Within PBEsol on HSE06 geometries, Co_{i}-B_{Si} in Si (charge 0, spin 1, about C3v symmetry, nucleus: Si with 4 Si at 2.36 to 2.39 Å and 1 Co at 2.79 Å, 2.79 Å from the atom with the most spin, mean of 3 alike) (remark: the isotropic part lacks core polarization) is found to have an isotropic hyperfine constant a(²⁹Si) of -11.2 MHz and a b(²⁹Si) (A∥ = a + 2b) of -1.78 MHz.